| Compound | Space group | Case | Theory | Remark | Result |
|---|---|---|---|---|---|
| rhombohedral Co-Ni-Cu compound CoNi2Cu2 | No. 166 | under biaxial strain of -0.5% in the (10-10) plane | PBEsol | - | a-axis lattice constant 2.475 Å; cell length c 30.28 Å; density 9.450 g/cm3; average nearest-neighbour interatomic distance 2.439 Å; shortest Co–neighbor distance in the first coordination shell 2.426 Å; maximum distance from Co to its first-shell neighbors 2.475 Å |
| L12 Al3Y | No. 221 | - | SevenNet-0 (machine-learned potential) | - | isotropic aggregate V_P 5.708 km s⁻¹; polycrystalline shear wave velocity 2.921 km s⁻¹; Debye temperature from elastic wave velocities 362.7 K |
| hexagonal SiGe2 | No. 187 | - | GFN1-xTB (tight binding) | - | volume per atom 23.5 Å³/atom |
| AlBP2 | - | 2D slab | PBE+D3(BJ) | - | VBM depth below vacuum 5.33 eV |
| rhombohedral yttrium scandium indium nitride (Y2Sc2InN5) | No. 160 | under biaxial strain of +1.5% in the (0001) plane | PBEsol | - | a-axis lattice constant 3.364 Å; cell length c 39.70 Å; density 5.794 g/cm3; average nearest-neighbour interatomic distance 2.330 Å; shortest N–neighbor distance in the first coordination shell 2.269 Å; maximum distance from N to its first-shell neighbors 2.418 Å |
| monoclinic Hg3MgGe2Se8 | No. 5 | under biaxial strain of +0.8% in the (001) plane | PBEsol+D3(BJ) | - | orientationally averaged effective hole mass (harmonic average) 0.130 m_e; strain energy 0.931 meV/atom; ⟨σ_∥⟩ (tension positive) 0.702 GPa |
| CrAsO4F | Pnma | - | PBE+U | - | a-axis lattice constant 7.540 Å; unit cell dimension b 6.416 Å; cell length c 7.704 Å |
| In3Ga2AlN6 | Cm | - | r2SCAN | - | a-axis lattice constant 12.31 Å; unit cell dimension b 3.336 Å; cell length c 7.994 Å; density 6.233 g/cm3; average nearest-neighbour interatomic distance 1.985 Å; angle between the a and c axes of the conventional cell 105.0 deg |
| rhombohedral bismuth ruthenium iron oxide (Bi2RuFeO6) | No. 146 | under biaxial strain of +3% in the (0001) plane | PBEsol | - | magnetization M 0.38 μ_B/atom |
| orthorhombic TeSiO4 | No. 65 | lattice parameters set to TeGeO4 values | PBEsol | doubtful | theoretical energy band gap 0.50 eV |
| cubic perovskite ZrCdO3 | - | - | PBEsol | doubtful | density of states within about 0.2 eV of the Fermi energy 0.078 states/eV per atom |
| orthorhombic magnesium cadmium zinc selenide (Mg2CdZn2Se5) | No. 44 | - | PBEsol | - | polycrystalline shear wave velocity 2.044 km s⁻¹; Debye temperature from elastic wave velocities 234.0 K |